Simulation summary

Compound	Space group	System	Method	Work function Φ [eV]
tetragonal PdTi$_{2}$V	P4/mmm	(1 1 0) surface	DFT-r2SCAN	4.1
monoclinic C$_{6}$HfTa$_{5}$	C2/m	(1 0 $\bar{1}$) surface	DFT-r2SCAN	3.4
B2 ScAl	Pm-3m	(210) surface	r²SCAN+rVV10	3.8
B19 VPt	Pmma	(001) surface	DFT-r2SCAN	4.8
orthorhombic RhSiTa	Pnma	(2 1 0) surface	r²SCAN+rVV10	4.8
tetragonal FeNi$_{4}$S$_{4}$	I$\bar{4}$2m	(1 0 2) surface	DFT-r2SCAN	5.2
RhBe	Pm-3m	(310) surface	DFT-r2SCAN	4.5
monoclinic Hf$_{5}$N$_{2}$Zr$_{2}$	C2/m	(0 1 0) surface	DFT-r2SCAN	3.4
hexagonal PPtSc	P$\bar{6}$m2	(0001) surface	DFT-r2SCAN	2.1
tetragonal Ni$_{5}$SiZn$_{2}$	I4/mmm	(1 1 2) surface, no spin	DFT-r2SCAN	4.6
trigonal Al$_{2}$Co$_{2}$Si	P$\bar{3}$m1	(01$\bar{1}$1) surface, no spin	DFT-r2SCAN	4.6
Y3C	Immm	(015) surface	r²SCAN+D4	3.3
Y2BC2	I4/mmm	(103) surface	r²SCAN+rVV10	3.6
hexagonal AlBe$_{3}$Ta$_{2}$	P6$_{3}$/mmc	(11$\bar{2}$0) surface	DFT-r2SCAN	4.7
ScRh3	Pm-3m	(211) surface	r²SCAN+rVV10	4.2
tetragonal Bi$_{2}$FeO$_{6}$	P4$_{2}$/mnm	(0 0 1) surface	DFT-r2SCAN	6.3
orthorhombic Ge$_{4}$Ta$_{3}$Zr$_{2}$	Pnma	(1 0 0) surface	DFT-r2SCAN	3.7
orthorhombic Ga$_{9}$Lu$_{3}$Pd$_{2}$	Immm	(1 2 3) surface	DFT-r2SCAN	4.3
orthorhombic Al$_{2}$FeMn	Pmmm	(0 0 1) surface	DFT-r2SCAN	3.8
cubic HfPtZn$_{2}$	Fm$\bar{3}$m	(3 1 1) surface	DFT-r2SCAN	4.3
triclinic C$_{16}$LaTa$_{8}$Ti$_{7}$	P$\bar{1}$	(3 0 1) surface	DFT-r2SCAN	3.4
rhombohedral N$_{2}$V$_{3}$	R$\bar{3}$c	(01$\bar{1}$2) surface	DFT-r2SCAN	3.4
cubic CuRh$_{2}$Ti	Fm$\bar{3}$m	(1 1 0) surface	r²SCAN+rVV10	4.8
cubic Tc$_{2}$WZr	Fm$\bar{3}$m	(1 1 0) surface	DFT-r2SCAN	4.5
Li6Si	R-3m	(0001) surface	DFT-r2SCAN	3.1
hexagonal Fe$_{3}$SiZr$_{2}$	P6$_{3}$/mmc	(10$\bar{1}$1) surface	DFT-r2SCAN	3.4
rhombohedral As$_{2}$Te$_{4}$Zr$_{5}$	R$\bar{3}$m	(0001) surface	vdW-DF3-opt2	5.2
C15 CaPd$_{2}$	Fd$\bar{3}$m	(1 0 0) surface	DFT-r2SCAN	3.4
m-B$_{3}$Ni$_{4}$	-	(1 1 $\bar{2}$) surface, no spin	RPBE	4.8
hexagonal Se$_{4}$Ti$_{3}$	P6$_{3}$/m	(21$\bar{3}$0) surface	DFT-PBEsol	4.6
tetragonal CoNb$_{4}$Si	P4/mcc	(3 1 0) surface, no spin	DFT-PBEsol	4.2
AlNZr$_{2}$ MAX phase	-	(21$\bar{3}$0) surface	r²SCAN+rVV10	3.2